Calculated properties

Na2GeSSe2 (space group Cmc21)
functional: HSE06
theoretical band-gap energy: 2.87 eV